compound  system  theory  mean length of its Hf-O bonds to the surface (before the kick) [Å]  length of its Cl-Hf bond to the surface (before the kick) [Å]  Hf-Cl bond length within the group (before the kick) [Å]  total Bader charge of the group (before the kick) [e]  Bader charge of the kicked Hf (before the kick) [e]  mean Bader charge of the Hf bonded to it (before the kick) [e]
aminated monoclinic HfO2(001), with 3.8 bridging NH2 and 3.8 bridging OH per nm², then modified (added HCl: 1.9 per nm²)  recoil ejection of HfCl from the surface, kick along the outward normal to the group HfCl as a whole with ligands that it shared with its neighbours, which has 6 Hf-O and 1 Cl-Hf bonds to the surface and whose Hf lies 3.18 Å below the highest atom, 1.06 nm² cell at 0 K  r²SCAN  2.14  2.62  2.77  1.88  2.60  2.61